First-principles data

Cs₃Ga₁₃As₁₀ (cesium gallium arsenide) (Pm3̄, #200) by r2SCAN+rVV10 -> net magnetic moment μ 0.0 μB per atom
intermetallic ScGa₂ (Imma, #74) by r2SCAN -> net magnetic moment μ 0.0 μB per atom
MnHf29N40 (Cm) by r2SCAN (remark: the magnetic order is undecided) -> net magnetic moment μ 0.0 μB per atom
V₅Mo₂O₁₉ (vanadium molybdenum oxide) (Pm, #6) by r2SCAN+U (remark: the magnetic order is undecided) -> net magnetic moment μ 0.0 μB per atom